DFT (LDA) run on NaGeO (I4/mmm) finished: density of states N(E) averaged over approximately E_F ± 0.2 eV = 0.253 states/eV per atom
r²SCAN+D3(BJ)-ATM run on C18H12N4 (P-1), at 2 GPa finished: conduction-band effective mass = 0.78 m_e
PET-OMAD-S (machine-learned potential) run on Zr6PdSn (P3) finished: G_Hill = 43.54 GPa, Hill Young's modulus E_H = 114.8 GPa, elastic stiffness coefficient c11 = 159.8 GPa, elastic stiffness coefficient c12 = 72.11 GPa, elastic stiffness coefficient c13 = 83.18 GPa, elastic stiffness coefficient c33 = 149.9 GPa
DFT-PBEsol run on AgTlO2 (R-3m), +2.4% biaxial strain in the (11-20) plane finished: density of states N(E) averaged over approximately E_F ± 0.2 eV = 0.238 states/eV per atom, mean magnitude of the group velocity on the Fermi surface = 2.419 10⁵ m/s, elastic strain energy = 9.918 meV atom⁻¹, mean in-plane stress σ_∥ (positive = tensile) = 4.240 GPa
DFT (r2SCAN) run on GdCdAsO (P4/nmm), on the lattice of GdZnAsO finished: net magnetic moment μ = 1.75 μ_B/atom
DFT (r2SCAN) run on Np2Rh2Al (P4/mbm) finished: density of states N(E) averaged over approximately E_F ± 0.2 eV = 1.449 states/eV per atom, spin polarization ratio near the Fermi energy = 56.72 %, maximum spin magnetic moment on a single atom = 3.504 μ_B
r²SCAN+D3(BJ) run on C4Cl6 (C2/m), at 3 GPa (remark: doubtful: two programs disagree under rVV10) finished: conduction-band effective mass = 1.37 m_e
hybrid DFT (HSE06) run on NaAgI6 (P-1) finished: calculated VBM–CBM gap = 0.88 eV
DFT-PBEsol run on 2H-LiTaSe2 (P63/mmc) finished: volume per atom = 17.6 Å^3/atom
PBEsol+D3(BJ) run on AgCN (P6mm) (remark: doubtful: it relaxed to a cell whose proportions differ from the given one's by over 8%) finished: directionally averaged hole effective mass (harmonic mean) = 1.242 m_e, elastic stiffness coefficient c11 = 34.21 GPa, elastic stiffness coefficient c12 = 10.94 GPa, elastic stiffness coefficient c13 = 6.39 GPa, elastic stiffness coefficient c33 = 609.6 GPa
DFT (r2SCAN) run on W6Cu7 (R-3m), +3% uniaxial strain along [1-100], other dimensions held finished: density of states N(E) averaged over approximately E_F ± 0.4 eV = 0.653 states/eV per atom, elastic strain energy = 11.95 meV atom⁻¹, σ_uniaxial (tensile > 0) = 9.735 GPa
DFT (r2SCAN) run on AgInTeS (I212121) finished: calculated minimum direct energy gap = 0.675 eV